First-principles data

compound; space group; theory; result
Er3CuGeS7; P6_3; r2SCAN; "S 3p PDOS per atom integrated over occupied states 4.7; occupied S 3p band center relative to the valence band maximum -2.84 eV"
SrFeOS; P2_1/m; r2SCAN; "DOS effective mass m_d* of the conduction band 1.4 m₀; N_c at room temperature 4.2e+19 cm^-3; energy separation to the next conduction band of the same spin 0.15 eV; hole mass 8.0 m₀; hole DOS mass m_dh 16 m₀; effective valence band density of states (300 K) 1.7e+21 cm^-3"